La-substituted AlN in the layered hexagonal phase, kept flat, with La at 16.7% cation-site occupancy, in-plane lattice fixed to that of wurtzite (0001) at +3% biaxial strain, one Al40La8N48 special quasirandom structure | HSE06 on r2SCAN+rVV10 geometries (remark: not checked against measurements) | highest filled level relative to the wurtzite film's (aligned at the anions): 0.46 eV | lowest empty level relative to the wurtzite film's (aligned at the anions): 0.19 eV
Gd-substituted AlN in the layered hexagonal phase, kept flat, with Gd at 8.33% cation-site occupancy, in-plane lattice fixed to that of wurtzite (0001) at 0% biaxial strain, one Al44Gd4N48 special quasirandom structure | HSE06 on r2SCAN+rVV10 geometries (remark: not checked against measurements; 4f levels left out) | highest filled level relative to the wurtzite film's (aligned at the anions): 1.16 eV | lowest empty level relative to the wurtzite film's (aligned at the anions): -0.07 eV
B-substituted AlN in the layered hexagonal phase, kept flat, with B at 8.33% cation-site occupancy, in-plane lattice fixed to that of wurtzite (0001) at +2% biaxial strain, one Al44B4N48 special quasirandom structure | HSE06 on r2SCAN+rVV10 geometries (remark: not checked against measurements) | highest filled level relative to the wurtzite film's (aligned at the anions): 1.01 eV | lowest empty level relative to the wurtzite film's (aligned at the anions): 0.37 eV
layered hexagonal AlN with buckling suppressed by constraint, coherent with the wurtzite (0001) plane under 0% biaxial strain | HSE06 on r2SCAN+rVV10 geometries (remark: not checked against measurements) | highest filled level relative to the wurtzite film's (aligned at the anions): 1.52 eV | lowest empty level relative to the wurtzite film's (aligned at the anions): 0.91 eV
La-substituted GaN in the layered hexagonal phase, kept flat, with La at 33.3% cation-site occupancy, in-plane lattice fixed to that of wurtzite (0001) at 0% biaxial strain, one Ga32La16N48 special quasirandom structure | HSE06 on r2SCAN+rVV10 geometries (remark: not checked against measurements) | highest filled level relative to the wurtzite film's (aligned at the anions): 0.25 eV | lowest empty level relative to the wurtzite film's (aligned at the anions): -0.20 eV
layered hexagonal (held flat) Al0.67Sc0.33N with La on 16.7% of the cation sites, clamped to the wurtzite phase's (0001) plane at -2% biaxial strain, one quasi-random Al24Sc16La8N48 cell | HSE06 on r2SCAN+rVV10 geometries (remark: not checked against measurements) | highest filled level relative to the wurtzite film's (aligned at the anions): 0.32 eV | lowest empty level relative to the wurtzite film's (aligned at the anions): -0.45 eV
In-substituted AlN in the layered hexagonal phase, kept flat, with In at 16.7% cation-site occupancy, in-plane lattice fixed to that of wurtzite (0001) at +2% biaxial strain, one Al40In8N48 special quasirandom structure | HSE06 on r2SCAN+rVV10 geometries (remark: not checked against measurements) | highest filled level relative to the wurtzite film's (aligned at the anions): 0.99 eV | lowest empty level relative to the wurtzite film's (aligned at the anions): 0.64 eV
Y-substituted Al0.67Sc0.33N in the layered hexagonal phase, kept flat, with Y at 8.33% cation-site occupancy, in-plane lattice fixed to that of wurtzite (0001) at +1% biaxial strain, one Al28Sc16Y4N48 special quasirandom structure | HSE06 on r2SCAN+rVV10 geometries (remark: not checked against measurements) | highest filled level relative to the wurtzite film's (aligned at the anions): 1.18 eV | lowest empty level relative to the wurtzite film's (aligned at the anions): -0.82 eV
layered hexagonal (held flat) Al0.75Sc0.25N with Y on 16.7% of the cation sites, clamped to the wurtzite phase's (0001) plane at 0% biaxial strain, one quasi-random Al28Sc12Y8N48 cell | HSE06 on r2SCAN+rVV10 geometries (remark: not checked against measurements) | highest filled level relative to the wurtzite film's (aligned at the anions): 1.14 eV | lowest empty level relative to the wurtzite film's (aligned at the anions): -0.66 eV
Sc-substituted AlN in the layered hexagonal phase, kept flat, with Sc at 41.7% cation-site occupancy, in-plane lattice fixed to that of wurtzite (0001) at 0% biaxial strain, one Al28Sc20N48 special quasirandom structure | HSE06 on r2SCAN+rVV10 geometries (remark: not checked against measurements) | highest filled level relative to the wurtzite film's (aligned at the anions): 1.38 eV | lowest empty level relative to the wurtzite film's (aligned at the anions): -0.76 eV
Sc-substituted AlN in the layered hexagonal phase, kept flat, with Sc at 33.3% cation-site occupancy, in-plane lattice fixed to that of wurtzite (0001) at +2% biaxial strain, one Al32Sc16N48 special quasirandom structure | HSE06 on r2SCAN+rVV10 geometries (remark: not checked against measurements) | highest filled level relative to the wurtzite film's (aligned at the anions): 1.07 eV | lowest empty level relative to the wurtzite film's (aligned at the anions): -0.43 eV
B-substituted Al0.75Sc0.25N in the layered hexagonal phase, kept flat, with B at 8.33% cation-site occupancy, in-plane lattice fixed to that of wurtzite (0001) at -3% biaxial strain, one Al32Sc12B4N48 special quasirandom structure | HSE06 on r2SCAN+rVV10 geometries (remark: not checked against measurements) | highest filled level relative to the wurtzite film's (aligned at the anions): -0.05 eV | lowest empty level relative to the wurtzite film's (aligned at the anions): -0.23 eV
Ga-substituted Al0.67Sc0.33N in the layered hexagonal phase, kept flat, with Ga at 16.7% cation-site occupancy, in-plane lattice fixed to that of wurtzite (0001) at -2% biaxial strain, one Al24Sc16Ga8N48 special quasirandom structure | HSE06 on r2SCAN+rVV10 geometries (remark: not checked against measurements) | highest filled level relative to the wurtzite film's (aligned at the anions): 1.43 eV | lowest empty level relative to the wurtzite film's (aligned at the anions): -0.53 eV
La-substituted Al0.75Sc0.25N in the layered hexagonal phase, kept flat, with La at 16.7% cation-site occupancy, in-plane lattice fixed to that of wurtzite (0001) at -1% biaxial strain, one Al28Sc12La8N48 special quasirandom structure | HSE06 on r2SCAN+rVV10 geometries (remark: not checked against measurements) | highest filled level relative to the wurtzite film's (aligned at the anions): 0.31 eV | lowest empty level relative to the wurtzite film's (aligned at the anions): -0.08 eV
Mg/Ta co-substituted AlN in the layered hexagonal phase, kept flat, with cation-site fractions of 16.7% and 8.33%, respectively, in-plane lattice fixed to that of wurtzite (0001) at +3% biaxial strain, one Al36Mg8Ta4N48 special quasirandom structure | HSE06 on r2SCAN+rVV10 geometries (remark: not checked against measurements) | highest filled level relative to the wurtzite film's (aligned at the anions): 0.80 eV | lowest empty level relative to the wurtzite film's (aligned at the anions): -0.83 eV
Ga-substituted Al0.75Sc0.25N in the layered hexagonal phase, kept flat, with Ga at 16.7% cation-site occupancy, in-plane lattice fixed to that of wurtzite (0001) at -2% biaxial strain, one Al28Sc12Ga8N48 special quasirandom structure | HSE06 on r2SCAN+rVV10 geometries (remark: not checked against measurements) | highest filled level relative to the wurtzite film's (aligned at the anions): 1.43 eV | lowest empty level relative to the wurtzite film's (aligned at the anions): -0.31 eV